Computed values

According to r2SCAN+rVV10, Ba2RuN4 (space group No. 62) has a calculated minimum direct band gap of 1.51 eV. According to HSE06, Bi2MgO4 (space group C2/m) has a calculated minimum direct band gap of 3.74 eV and a calculated Eg (with SOC) of 3.15 eV.